Q: What does GGA-PBEsol give for monoclinic CGe3O8 (C2, monoclinic)?
A: The E_form is -1.48 eV atom⁻¹.

Q: What does PET-OMat-S+D3(BJ) (machine-learned potential) give for monoclinic Li7VAs4 (lithium vanadium arsenide) (C2/c, monoclinic)?
A: The E_form is -0.66 eV atom⁻¹.